r2SCAN predicts that Ta3IrSi4 in Pm has a ΔHf of -0.33 eV/atom.

MACE-MPA-0 (machine-learned potential) gives NbWAl intermetallic in P-6m2 a ΔHf of 0.11 eV/atom.